First-principles data

Calculations on InAlBN$_{3}$ (space group Cmcm) with rev-vdW-DF2 yield a density of 4.854 g/cm³, a mean distance to the nearest neighbour of 1.688 Å, a lattice constant a of 2.953 Å, a lattice constant b of 16.90 Å, a lattice constant c of 5.338 Å and a mean distance from the In site to its 3 nearest neighbours of 2.061 Å.
With GGA-PBEsol, we obtain for Al$_{2}$SbAs (space group Ima2) a density of 3.998 g/cm³, a mean distance to the nearest neighbour of 2.522 Å, a lattice constant a of 8.378 Å, a lattice constant b of 8.387 Å and a lattice constant c of 11.85 Å.
With GGA-PBEsol, we obtain for GaCu$_{2}$InO$_{4}$ (gallium copper indium oxide) (space group C2/m) a density of 6.335 g/cm³, a mean distance to the nearest neighbour of 1.894 Å, a lattice constant a of 11.61 Å, a lattice constant b of 3.131 Å, a lattice constant c of 5.476 Å and a β of the conventional cell of 98.56 °.
With GGA-PBEsol, we obtain for CdZn$_{3}$Te$_{4}$ (cadmium zinc telluride) (space group P-43m) a density of 5.783 g/cm³, a mean distance to the nearest neighbour of 2.657 Å, a lattice constant a of 6.172 Å and a mean distance from the Te site to its 4 nearest neighbours of 2.674 Å.